Computed values

MeSH adsorbed on bare Ru(0001), coverage 0.99 per nm², intact by r2SCAN+rVV10 (remark: at best metastable, as a reacted form is lower in r2SCAN+rVV10) => net Bader charge on the adsorbate 0.01 e, work function change on adsorption -1.05 eV